Simulation summary

Calculations on amorphous Al–Si–Y–O (15.1 at.% Al, 11.3 at.% Si, 11.3 at.% Y and 62.3 at.% O) with r2SCAN+rVV10 (remark: a learned potential made the glass; this method failed its lab check; its conductivities tend to be low) yield a Allen-Feldman thermal conductivity at 300 K of 0.893 W/(m K) and a thermal diffusivity at 300 K of 0.403 mm²/s.
With DFT (r2SCAN), we obtain for As on Y's site in amorphous Y2O3 (mean over sites) (remark: the same calculation in HSE06 failed its lab check; a learned potential made the glass) a transition level above valence band (+2/+1) of 1.98 eV, a transition level above valence band (+1/0) of 0.69 eV, a transition level above valence band (0/-1) of 3.13 eV and a transition level above valence band (+2/0) of 1.33 eV.